DFT results

At the r²SCAN+rVV10 level, GaEt3 adsorbed on bare Cu2O(111) (molecularly adsorbed at 0.81 per nm²) (remark: partly dissociated, with a bond stretched by over 18%; at best metastable, as a reacted form is lower in r2SCAN+rVV10) shows a d$_{min}$(Ga_ads-Cu_surf) of 2.62 Å, a d$_{min}$(Ga_ads-O_surf) of 2.05 Å, a d$_{min}$(C_ads-Cu_surf) of 1.97 Å and a maximum change in Ga–C bond length upon adsorption of 0.399 Å.